Crystal	Space group	Case	Method	Remark	Result
CH$_2$COH(ads) → CHCOH(ads) + H(ads) on the Ni(111) surface	-	-	optB88-vdW//rev-vdW-DF2	the same calculation in rev-vdW-DF2 missed its lab check; the saddle is mainly another motion than the bond's breaking	forward activation barrier from the adsorbed reactant 0.28 eV
one zinc atom replacing silicon 2.1 Å into CsCl-type RuSi from the (110) facet terminated by ruthenium and silicon	-	-	r2SCAN+rVV10 on rescaled rev-vdW-DF2 geometries	the same calculation in rev-vdW-DF2 missed its lab check on pure metals	substitution energy of Zn for Si relative to bulk Zn and bulk Si 0.98 eV; energy of segregation from the corresponding site 4.2 Å deep to this site (negative if favorable) 0.30 eV
reaction NbH3Cp2(g) + Si2Cl6(g) + 5/2 H2(g) → NbSi2(s) + 2 CpH(g) + 6 HCl(g)	-	-	RPBE//rev-vdW-DF2	this method missed its lab check, putting depositions too far uphill	reaction energy (electronic) 3.19 eV; Gibbs reaction energy at 200 °C, all gases at 1 bar each 0.66 eV; Gibbs reaction energy at 300 °C, all gases at 1 bar each 0.12 eV; Gibbs reaction energy at 400 °C, all gases at 1 bar each -0.40 eV
α-cristobalite SiO$_2$(101) with single silanols (one OH per surface Si) at 4.9 per nm²	-	reaction O-SiMe2(NMe2)* + H2O2 → O-SiMe2(OOH)* + HNMe2 (co-reactant's ligand exchange; following O-H* + SiMe2(NMe2)2 → O-SiMe2(NMe2)* + HNMe2; the grafted Si is bonded to one O of the surface), 1.63 nm² cell	ωB97M-V//r2SCAN+rVV10 with a CCSD(T) cluster correction	not checked against measurements	E$_{ads}$ before reaction (negative = bound) -0.69 eV; E$_{rxn}$ (separated products vs. separated reactants) -0.32 eV; reaction energy ΔE, separated reactants → adsorbed products (before desorption) -1.25 eV; desorption energy E$_{des}$ (gaseous product) 0.93 eV
amorphous In-Ga-Zn oxide (In:Ga:Zn = 10:1:1)	-	O atom (neighbours Ga at 1.88 Å (which has 4 O), In at 2.05 Å (5 O), Zn at 2.18 Å (5 O), In at 2.22 Å (6 O)), defect-free, quenched sample 4	r²SCAN	not checked against measurements; a learned potential made the glass	O 1s binding energy shift without final-state effects, relative to the O average in the defect-free film -0.12 eV
fcc elemental rhodium	-	complex formed by a rhodium vacancy and a substitutional silver impurity, in the lowest form on its migration path	GGA-PBEsol	this method missed its lab check	minimum principal component of the elastic dipole tensor (positive = expansive) -4.6 eV; second-largest principal component of the elastic dipole tensor (positive if the defect expands the lattice) -3.2 eV; largest principal value of the elastic dipole tensor (positive for lattice expansion) -2.3 eV
amorphous In-Zn-O with In:Zn = 1:5	-	Zn atom (with a share of the trapped electrons; neighbours O at 2.00, 2.00 and 2.04 Å; nearest metal Zn at 2.56 Å; 1.87 Å from the defect) at an O vacancy (charge 0; the missing O was bonded to 4 Zn; nearest metals Zn at 1.7 Å, Zn at 1.9 Å, Zn at 2.1 Å, Zn at 2.8 Å and Zn at 2.9 Å)	HSE06 ΔSCF on r2SCAN geometries	not checked against measurements; a learned potential made the glass; it may ionize in a larger cell	ΔE$_B$(Zn 2p) with respect to the pristine-film Zn average -0.65 eV
the gas-phase dissociative electron attachment e⁻ + As(vinyl) → As + C2H3⁻	-	-	CCSD(T)//ωB97X-D3(BJ)	not checked against measurements	thermochemical threshold at 0 K 2.06 eV
alpha-gallium sesquioxide	R$\bar{3}$c, no. 167	tantalum incorporated on the gallium sublattice, charge +2, no free-carrier scattering, 1e20 defects/cm³	HSE06 (partly with r2SCAN force constants) + T-matrix and Boltzmann transport	the same calculation in r2SCAN missed its lab check on dopants that give free carriers; the defect's scattering is probably a little low	average inverse phonon lifetime due to defects at 1.5 THz 2.7 ns⁻¹; average inverse phonon lifetime due to defects at 2 THz 15 ns⁻¹; average inverse phonon lifetime due to defects at 3 THz 180 ns⁻¹; average inverse phonon lifetime due to defects at 4 THz 100 ns⁻¹; average inverse phonon lifetime due to defects at 6 THz 99 ns⁻¹; average inverse phonon lifetime due to defects at 8 THz 150 ns⁻¹
EtCp–SiCl bond cleavage in adsorbed cyclo[C(CH$_2$CH$_3$)(SiCl)CHCHCHCH] on Si-terminated CoSi$_2$(111) (both fragments adsorbed)	-	-	optB88-vdW//rev-vdW-DF2	not checked against measurements	reaction energy at infinite separation of the adsorbed species 0.02 eV
am-InGaZnO$_4$	-	O atom (bonded to 2 In, 1 Ga and 1 Zn; to 1 In, 1 Ga and 1 Zn without the defect; 3.60 Å from the defect) at an O vacancy holding one H (charge +1; as H on metal; the missing O was bonded to 1 In, 1 Ga and 2 Zn; nearest metals Ga at 2.0 Å, Zn at 2.2 Å, Zn at 2.4 Å, In at 3.0 Å and Ga at 3.1 Å)	LAK on r2SCAN geometries	such values missed their lab check; a learned potential made the glass; the sign means little, as η is near 1	¹⁷O C_Q -2.42 MHz
elemental tantalum	Im$\bar{3}$m, no. 229	in tension along [110], other stresses relaxed	r²SCAN	past the first instability in r2SCAN	ΔV/V$_0$ at 25% tensile strain 12.1 %; ΔV/V$_0$ at 27.5% tensile strain 13.6 %; ΔV/V$_0$ at 30% tensile strain 15.3 %; ΔV/V$_0$ at 32.5% tensile strain 17.2 %; ΔV/V$_0$ at 35% tensile strain 18.9 %; ΔV/V$_0$ at 37.5% tensile strain 20.7 %
gas-phase reaction GaMe2(OEt) → GaMe2 + OEt	-	-	a collision-limit estimate on ωB97M-V//PBE0-D3(BJ)	not checked against measurements	log10 of the upper-bound first-order rate constant (s⁻¹) in the high-pressure limit at 200 °C -23.8; log10 of the upper-bound first-order rate constant (s⁻¹) in the high-pressure limit at 300 °C -16.3; log10 of the upper-bound first-order rate constant (s⁻¹) in the high-pressure limit at 400 °C -10.9
N$_2$H$_4$* → NH$_2$NH* + H* on acac-precovered Ru(0001) (2.5 acac/nm²)	-	1.59 nm² cell, acac: acetylacetonate	RPBE//rev-vdW-DF2	the barrier may be too high, as the path starts above the reactants' lowest state	forward activation barrier from the adsorbed reactant 0.99 eV; reverse E$_a$ relative to isolated adsorbed products 1.56 eV
ZrO$_2$($\bar{1}$11) (monoclinic, hydroxylated, bridging OH at 4.5 nm⁻²)	-	surface O atom (bonded to 2 H and Zr; donating an H bond to S; 0.5 Å above the adsorbate-free surface's top heavy atom) beside reacted BuSH (split into C4H9S (on Zr) and H (on O)), coverage 0.75 per nm²	HSE06 ΔSCF on r2SCAN+rVV10 geometries	its lab check passed, but had no case like this; other products may be lower	O 1s BE (vs. E$_{vac}$ of the adsorbate-free surface, one-point calibration to experiment) 537.91 eV; O 1s core-level shift with respect to the substrate line 3.28 eV
Al$_6$Re	Cmcm, no. 63	aluminum self-interstitial	r²SCAN	a host atom left its site as it relaxed; another form has nearly the same energy	defect relaxation volume (224-site supercell) 8.5 Å3; minimum interatomic distance between the defect atom and Al 2.46 Å
bare TiN(100)	-	reaction [C2H3O2]* + Ru(EtCp)(dmpd) → dmpd* + [C2H3O2]Ru(EtCp)* (Ru(EtCp)(dmpd) = (2,4-dimethylpentadienyl)(ethylcyclopentadienyl)ruthenium) at a full inhibitor layer of acetic acid (bound by AcOH → C2H3O2* + ½ H2; 5.6 per nm²), 1.78 nm² cell	r2SCAN+rVV10	not checked against measurements; from a constrained structure, not a true saddle	E$_{TS}$ relative to the separated reactants 5.03 eV
θ-CuAl2	I4/mcm	Zn on Cu's site	RPBE	not checked against measurements	relaxation volume 4.6 Å3; dE_f/dε for biaxial strain in the (001) plane, tension positive -34 meV/%; formation energy change per unit tensile strain under [100] uniaxial stress -11 meV/%
α-AlF3(01-12) with one added AlF3 unit	-	reaction Al* + 3 F* + Sn(acac)2(g) → AlF2(acac)(g) + SnF(acac)(g) at the added Al atom (originally bonded to 5 F), 1.92 nm² cell	r2SCAN+rVV10	this method missed its lab check on which materials etch	net reaction energy per atom removed 2.09 eV
hydroxylated (0001) surface of wurtzite ZnO with 5.6 bridging OH groups per nm²	-	band of the antisymmetric Mo-O stretch of O bonded to Mo and Zn (one mode per cell) at the reacting site after the step O-H* + MoO2Cl2 → O-MoO2Cl* + HCl, 1.1 nm² cell	GGA-PBEsol	not checked against measurements; the slab has an unscreened polarization field; the product may have lower forms	integrated IR absorption intensity per cell, polarised along the surface normal 0.9 km/mol
gas-phase oxidative addition of HCl to RhH(CO)$_3$ to form RhH$_2$Cl(CO)$_3$	-	-	ωB97M-V//ωB97X-D3(BJ)	this method missed its lab check on transition metals' reaction enthalpies	enthalpy of reaction at 298 K -36.7 kJ mol⁻¹; reaction Gibbs free energy (T = 100 °C, p = 1 bar) 18.1 kJ mol⁻¹; reaction Gibbs free energy (T = 200 °C, p = 1 bar) 33.3 kJ mol⁻¹; reaction Gibbs free energy (T = 300 °C, p = 1 bar) 48.5 kJ mol⁻¹; reaction Gibbs free energy (T = 400 °C, p = 1 bar) 63.8 kJ mol⁻¹
amorphous In-Ga-Zn oxide (In:Ga:Zn = 1:2:1)	-	O atom (bonded to 2 Ga and 2 Zn at 1.87 to 2.17 Å), defect-free, quenched sample 2	LAK on r2SCAN geometries	such values missed their lab check; a learned potential made the glass	¹⁷O C_Q 2.88 MHz
LuRuB$_4$	Pbam, no. 55	r2SCAN structure, axes c < a < b	r2SCAN + Boltzmann transport with a constant mean free path	this method missed its lab check	apparent carrier density 1/(e·abs(⟨R$_H$⟩)) at 295 K 1.03 ×10²² cm⁻³; Hall mobility at 295 K normalized to a 1 nm mean free path 2.06 cm²/Vs
Mn segregated to the Σ3 (112)[1$\bar{1}$0] coherent twin STGB in body-centred cubic Mo	-	substituting for Mo, 1.37 solute atoms per nm²	LDA + Landauer transport	the same calculation in r2SCAN missed its lab check on pure metals' clean boundaries; the functionals differ widely on the added resistance; what a magnetic solute adds depends strongly on the functional; the functionals differ on the solute's moment; may not be converged	Δγ$_{GB}$ (specific resistance change from the clean GB) 0.023 fΩ m²; area-normalized resistance 0.661 fΩ m²; electron reflection coefficient R (mean) 45.4 %; ballistic Landauer conductance per unit area 0.6862 ×10¹⁵ S/m²
gas-phase dissociation AlMe3(OMe2)⁻ (in loosely held pieces) → AlMe2(OMe2)⁻ (as loosely held pieces) + CH3	-	-	ωB97M-V//ωB97X-D3(BJ)	not checked against measurements	dissociation energy D_0 3.95 eV
pristine Co(0001)	-	tetrakis(dimethylamido)molybdenum adsorbed, 0.84 nm² cell	optB88-vdW//r2SCAN+rVV10	not checked against measurements; crowded by its periodic images	adsorption energy for molecular (undissociated) adsorption, negative if favorable -2.70 eV
unsupported 6-cation-layer Hf$_{0.5}$Zr$_{0.5}$O$_2$ (001) slab cleaved from the tetragonal P42/nmc phase	-	indexed on a 3.6 × 3.6 × 5.2 Å cell, Hf and Zr in alternate planes, at -1.5% biaxial strain, bare	r2SCAN+rVV10	not checked against measurements	d_1,2 (cation layers numbered from the surface, mean of both surfaces) 2.659 Å; d_2,3 (cation layers numbered from the surface, mean of both surfaces) 2.633 Å; d_3,4 (cation layers numbered from the surface, mean of both surfaces) 2.624 Å
interstitial O$_2$ in a-InGaZnO with In:Ga:Zn = 3:1:2	-	at a site beside a void where it rests at charge 0 as a triplet O2 molecule, with O bonded to Zn at 2.48 Å, and O bonded to In at 2.46 Å	r²SCAN	a learned potential made the glass; not checked against measurements, and a related check on crystals missed; one site in one model	correlation energy U 0.21 eV
tungsten silicide	I4/mmm, no. 139	freestanding 0.68 nm thick membrane with (110) surface orientation, made, 3 atomic layers, with 5.6 Cl atoms/nm² adsorbed in an ordered layer on the top face	r²SCAN	this method missed its lab check on elements' work functions; magnetic here, unlike the bulk, perhaps spuriously	average work function of the top and bottom surfaces 5.10 eV
gas-phase dissociative ionization e⁻ + RhMe(CO)3 → RhMe(CO)2 + CO⁺ + 2 e⁻	-	-	r2SCAN-D4//ωB97X-D3(BJ)	not checked against measurements	thermochemical threshold at 0 K 15.44 eV
bis(1-dimethylamino-2-propoxo)nickel adsorbed on hydroxylated α-Al2O3(0001), with 15.3 bridging OH per nm²	-	coverage 0.73 per nm², intact	r2SCAN+rVV10	-	net atoms-in-molecules (Bader) charge on the adsorbate 0.02 e; adsorption-induced vacuum level shift -0.24 eV
a-MoO$_3$ surface (4.1 OH nm⁻²) representing the native oxide of molybdenum	-	reaction HfCl4 → HfCl3* + Cl*, 1.46 nm² cell, gas at 10 Pa	transition-state theory on optB88-vdW//r2SCAN+rVV10	r2SCAN+rVV10 missed its lab check on sticking probabilities; an upper limit; from a constrained structure, not a true saddle; one patch of a glass that a learned potential made; with estimated vibrations	log10 k$_{fwd}$ (k$_{fwd}$ in s⁻¹, adsorbed reactant) at 250 °C 9.3